Task: estimate the HSE result for C_O–Ge_Zr in monoclinic zirconia (charge +1, spin 1/2, on the O site with 4 Zr at a mean 2.21 Å, about C1 symmetry, nucleus: Zr with 7 O at 2.01 to 2.43 Å, 3.39 Å from the atom with the most spin) (remark: this charge is never the stable one; the isotropic part is numerically unsure by about 3 MHz; the isotropic part lacks core polarization).
Answer: ⁹¹Zr isotropic hyperfine coupling constant -5.83 MHz

Q: What does PBEsol on HSE06 geometries give for Al_Hf–N_O in ordered Hf0.5Zr0.5O2 (space group Pc, No. 7) (polar orthorhombic phase, Hf and Zr in alternate (001) planes, charge -1, spin 1/2, on the O site with 2 Hf and 1 Zr at a mean 2.11 Å, about C1 symmetry, nucleus: Zr with 6 O at 2.01 to 2.34 Å and 1 N at 2.25 Å, 2.25 Å from the atom with the most spin) (remark: this charge is never the stable one; the isotropic part is numerically unsure by about 3 MHz; the isotropic part lacks core polarization)?
A: The ⁹¹Zr isotropic hyperfine coupling constant is 5.87 MHz.